First-principles data

| Formula | System | Method | Remark | Result |
|---|---|---|---|---|
| methylated a-SiO$_{2}$ slab modeling SiOCH, bearing 2.8 Si-CH$_{3}$ groups and 1.4 OH groups per nm² | reaction O-H* + RuCpEt(CO)2 → O-RuEt(CO)2* + CpH (RuCpEt(CO)2 = dicarbonyl(cyclopentadienyl)(ethyl)ruthenium) at a full inhibitor layer of (dimethylamino)trimethylsilane (bound by SiMe3(NMe2) + H* → SiC3H9* + C2H7N; 0.7 per nm²), 1.45 nm² surface unit cell, gas-phase pressure of 10 Pa | transition-state theory on HSE06-D3(BJ)//r2SCAN+rVV10 | not checked against measurements; one patch of a glass that a learned potential made; the slab may have a lower form; with estimated vibrations | log10 of the site-normalized net reaction rate in s⁻¹ at 150 °C, with competing channels neglected -14.9; log10 of the site-normalized net reaction rate in s⁻¹ at 250 °C, with competing channels neglected -11.9; log10 of the site-normalized net reaction rate in s⁻¹ at 350 °C, with competing channels neglected -10.1 |
| a-Si$_{3}$N$_{4}$ slab terminated by NH$_{2}$ (4.3 nm⁻²) and NH (4.3 nm⁻²) | reaction C2H3O2* + H* → CH4 + CO2* at a full inhibitor layer of acetic acid (bound by AcOH + NH2* → C2H3O2* + NH3; 4.3 per nm²), 1.16 nm² supercell | transition-state theory on HSE06-D3(BJ)//r2SCAN+rVV10 | r2SCAN+rVV10 missed its lab check on layers' densities and losses; its edge-sharing tetrahedra may be unusually reactive; one patch of a glass that a learned potential made; the loss may only thin the layer; the slab has a lower form; with estimated vibrations | log10 of the site-normalized net reaction rate in s⁻¹ at 150 °C, with competing channels neglected -32.8; log10 of the site-normalized net reaction rate in s⁻¹ at 250 °C, with competing channels neglected -24.1; log10 of the site-normalized net reaction rate in s⁻¹ at 350 °C, with competing channels neglected -18.1; log10 of the site-normalized net reaction rate in s⁻¹ at 450 °C, with competing channels neglected -13.7 |